## La2Ni3ZnSi4 in C222, Co dopant on a Ni site (CoNi) (5-fold site), 1/9 substitution
r2SCAN meta-GGA results
density of states within about 0.4 eV of the Fermi energy: 0.436 states/eV per atom

## NbSnPt2S8 in C2/m, neutral Sn-on-Pt antisite, 24-atom cell
HSE06 hybrid DFT results
remark: doubtful: the cells may differ in a second way, such as a distortion that only some of them made, so their differences needn't come from the stated change
density of states within about 0.4 eV of the Fermi energy: 0.160 states/eV per atom

## Y2Ir4GaGe3 in P-4m2
DFT (PBEsol) results
density of states within about 0.4 eV of the Fermi energy: 0.518 states/eV per atom

## LaAl3Ge2 in P6_3/mmc
DFT (PBEsol) results
remark: doubtful
density of states within about 0.4 eV of the Fermi energy: 0.463 states/eV per atom

## TaW3Mo2 in P4/mmm
r2SCAN meta-GGA results
density of states within about 0.4 eV of the Fermi energy: 0.425 states/eV per atom

## Ta3V2CN4 in P-6m2
r2SCAN+SOC results
density of states within about 0.4 eV of the Fermi energy: 0.392 states/eV per atom

## RuRhTe4 in P21/c
r2SCAN meta-GGA results
density of states within about 0.4 eV of the Fermi energy: 0.518 states/eV per atom

## Zr2Pd2Ag2InAl in P-4m2, Pb substituting for In, 1 in 4
r2SCAN meta-GGA results
density of states within about 0.4 eV of the Fermi energy: 0.361 states/eV per atom

## Mo2Ir3Rh3 in P-6m2, Pt dopant on an Ir site (PtIr), 1/9 substitution
HISS results
density of states within about 0.4 eV of the Fermi energy: 0.566 states/eV per atom

## CuInTe2 (copper indium ditelluride) in R3m, neutral vacancy on the Te sublattice (VTe) (next to 3 Cu and 1 In), periodic cell with 28 atoms
r2SCAN meta-GGA results
density of states within about 0.4 eV of the Fermi energy: 0.101 states/eV per atom

## WMn2Si in Fm-3m
r2SCAN meta-GGA results
density of states within about 0.4 eV of the Fermi energy: 0.426 states/eV per atom

## PtPd2Ag3 in P-3m1
HSE06 hybrid DFT results
remark: doubtful
density of states within about 0.4 eV of the Fermi energy: 0.403 states/eV per atom